{"formula": "ordered AlGe0.5Si0.5Te3", "sg": "Cc", "xc": "r2SCAN+rVV10", "D_calc [g cm⁻³]": 4.61, "energy relative to the most stable decomposition products [meV per atom]": 81, "E_coh per atom [eV atom⁻¹]": 3.37}
{"formula": "ZrNb5C5", "sg": "C2/m", "xc": "r²SCAN", "D_calc [g cm⁻³]": 7.47, "energy relative to the most stable decomposition products [meV per atom]": 49, "E_coh per atom [eV atom⁻¹]": 7.61, "electronic DOS g(EF) [per eV per atom]": 0.33}
{"formula": "Na3PbSe", "sg": "R-3m", "xc": "r2SCANh", "D_calc [g cm⁻³]": 4.17, "energy relative to the most stable decomposition products [meV per atom]": 47}
{"formula": "PoTeSe", "sg": "P3m1", "xc": "rev-vdW-DF2", "D_calc [g cm⁻³]": 7.30, "energy relative to the most stable decomposition products [meV per atom]": -24}
{"formula": "BaCu3NbO5", "sg": "P-1", "xc": "r²SCAN", "D_calc [g cm⁻³]": 5.34, "energy relative to the most stable decomposition products [meV per atom]": 125, "E_coh per atom [eV atom⁻¹]": 5.29}
{"formula": "CuNiCoFeO4", "sg": "P21/m", "xc": "r2SCAN+U", "D_calc [g cm⁻³]": 6.00, "energy relative to the most stable decomposition products [meV per atom]": 35}
{"formula": "W6Ge", "sg": "P4/nmm", "xc": "r²SCAN", "D_calc [g cm⁻³]": 17.77, "energy relative to the most stable decomposition products [meV per atom]": 36, "E_coh per atom [eV atom⁻¹]": 7.35, "electronic DOS g(EF) [per eV per atom]": 0.34}
{"formula": "Nd2Zr3N3", "sg": "C2/m", "xc": "r²SCAN", "D_calc [g cm⁻³]": 7.09, "energy relative to the most stable decomposition products [meV per atom]": 107, "electronic DOS g(EF) [per eV per atom]": 0.46}
{"formula": "Mo2PdCu", "sg": "P4/nmm", "xc": "r²SCAN", "D_calc [g cm⁻³]": 10.30, "energy relative to the most stable decomposition products [meV per atom]": 137, "E_coh per atom [eV atom⁻¹]": 4.74, "electronic DOS g(EF) [per eV per atom]": 0.75}
{"formula": "CoBr2 (cobalt(II) bromide)", "sg": "Pnma", "xc": "r2SCAN+rVV10", "D_calc [g cm⁻³]": 5.13, "energy relative to the most stable decomposition products [meV per atom]": 25, "E_coh per atom [eV atom⁻¹]": 3.23, "expt.": "CoBr2 (P-3m1): cohesive energy 3.1 eV per atom; CoBr2 (hexagonal, P-3m1): density 4.91 g/cm³ (298 K)"}
{"formula": "V4Mn4C", "sg": "P4/mmm", "xc": "r²SCAN", "D_calc [g cm⁻³]": 6.60, "energy relative to the most stable decomposition products [meV per atom]": 46, "E_coh per atom [eV atom⁻¹]": 4.62, "electronic DOS g(EF) [per eV per atom]": 0.47}
{"formula": "Ti2WO7", "sg": "P21", "xc": "r2SCAN+rVV10", "D_calc [g cm⁻³]": 5.99, "energy relative to the most stable decomposition products [meV per atom]": 17, "E_coh per atom [eV atom⁻¹]": 6.76}
{"formula": "Ti2Ni3Bi3", "sg": "Imm2", "xc": "r2SCAN+rVV10", "D_calc [g cm⁻³]": 9.40, "energy relative to the most stable decomposition products [meV per atom]": 62, "E_coh per atom [eV atom⁻¹]": 4.27, "electronic DOS g(EF) [per eV per atom]": 0.46}
{"formula": "Au2RuO6", "sg": "C2/m", "xc": "r²SCAN", "D_calc [g cm⁻³]": 6.02, "energy relative to the most stable decomposition products [meV per atom]": 90, "E_coh per atom [eV atom⁻¹]": 3.75, "electronic DOS g(EF) [per eV per atom]": 0.24}
{"formula": "MnZn2Ga2P4", "sg": "Cm", "xc": "r2SCAN+rVV10", "D_calc [g cm⁻³]": 4.52, "energy relative to the most stable decomposition products [meV per atom]": 44, "E_coh per atom [eV atom⁻¹]": 3.40, "electronic DOS g(EF) [per eV per atom]": 0.08}
{"formula": "CaAl9Sn5", "sg": "P3", "xc": "r²SCAN", "D_calc [g cm⁻³]": 4.02, "E_coh per atom [eV atom⁻¹]": 3.35, "electronic DOS g(EF) [per eV per atom]": 0.343}
{"formula": "Hf3TaRh", "sg": "I4mm", "xc": "GGA-PBEsol", "D_calc [g cm⁻³]": 14.57, "energy relative to the most stable decomposition products [meV per atom]": 74, "electronic DOS g(EF) [per eV per atom]": 1.40}
{"formula": "MnGeTeO6", "sg": "P42nm", "xc": "r2SCAN+U+rVV10", "D_calc [g cm⁻³]": 6.04, "energy relative to the most stable decomposition products [meV per atom]": 65, "electronic DOS g(EF) [per eV per atom]": 0.09}
{"formula": "Fe5O8", "sg": "P21/c", "xc": "r2SCAN+U", "D_calc [g cm⁻³]": 5.15, "energy relative to the most stable decomposition products [meV per atom]": 72}
{"formula": "ordered Pd3Hg4.5Zn0.5Te", "sg": "P-4m2", "xc": "r2SCAN+rVV10", "D_calc [g cm⁻³]": 11.81, "E_coh per atom [eV atom⁻¹]": 2.43, "electronic DOS g(EF) [per eV per atom]": 0.237}
{"formula": "CaSc5Ni3P3S3", "sg": "Cmc21", "xc": "r²SCAN", "D_calc [g cm⁻³]": 4.21, "energy relative to the most stable decomposition products [meV per atom]": 45, "E_coh per atom [eV atom⁻¹]": 5.29, "electronic DOS g(EF) [per eV per atom]": 0.37}
{"formula": "NdFeC2", "sg": "Cc", "xc": "r²SCAN", "D_calc [g cm⁻³]": 6.98, "energy relative to the most stable decomposition products [meV per atom]": 5, "electronic DOS g(EF) [per eV per atom]": 0.07}
{"formula": "LaAu3C3", "sg": "C2/m", "xc": "r²SCAN", "D_calc [g cm⁻³]": 10.31, "energy relative to the most stable decomposition products [meV per atom]": 46, "E_coh per atom [eV atom⁻¹]": 5.69, "electronic DOS g(EF) [per eV per atom]": 0.23}
{"formula": "Pb2TiO6", "sg": "Pbcn", "xc": "r2SCAN+rVV10", "D_calc [g cm⁻³]": 8.32, "energy relative to the most stable decomposition products [meV per atom]": 22}
{"formula": "Bi2SnO4", "sg": "P1", "xc": "r2SCAN+rVV10", "D_calc [g cm⁻³]": 8.16, "energy relative to the most stable decomposition products [meV per atom]": 69, "E_coh per atom [eV atom⁻¹]": 4.28}
{"formula": "YAuRu2O6", "sg": "Cmcm", "xc": "r²SCAN", "D_calc [g cm⁻³]": 7.66, "energy relative to the most stable decomposition products [meV per atom]": 139, "E_coh per atom [eV atom⁻¹]": 5.32, "electronic DOS g(EF) [per eV per atom]": 0.05}
{"formula": "RuAl2Sn4", "sg": "Pmma", "xc": "r²SCAN", "D_calc [g cm⁻³]": 5.99, "energy relative to the most stable decomposition products [meV per atom]": 158, "E_coh per atom [eV atom⁻¹]": 3.96, "electronic DOS g(EF) [per eV per atom]": 0.24}
{"formula": "In2GeTe4", "sg": "P21/m", "xc": "r2SCAN+rVV10", "D_calc [g cm⁻³]": 5.91, "energy relative to the most stable decomposition products [meV per atom]": 42, "E_coh per atom [eV atom⁻¹]": 3.05}
{"formula": "MoCrRh6", "sg": "P-6m2", "xc": "r2SCAN+rVV10", "D_calc [g cm⁻³]": 11.64, "energy relative to the most stable decomposition products [meV per atom]": 13, "E_coh per atom [eV atom⁻¹]": 5.78, "electronic DOS g(EF) [per eV per atom]": 0.84}
{"formula": "NiBe3", "sg": "Pm-3m", "xc": "r²SCAN", "D_calc [g cm⁻³]": 4.24, "energy relative to the most stable decomposition products [meV per atom]": 39, "E_coh per atom [eV atom⁻¹]": 4.27, "electronic DOS g(EF) [per eV per atom]": 0.30}
{"formula": "β-dicalcium silicate", "xc": "r²SCAN", "D_calc [g cm⁻³]": 3.33, "energy relative to the most stable decomposition products [meV per atom]": 14, "E_coh per atom [eV atom⁻¹]": 6.20, "expt.": "density 3.28 g/cm³ (β, 293 K)"}
{"formula": "BaIn2BiSb", "sg": "P2/m", "xc": "r2SCAN+rVV10", "D_calc [g cm⁻³]": 6.43, "energy relative to the most stable decomposition products [meV per atom]": -5, "E_coh per atom [eV atom⁻¹]": 3.18}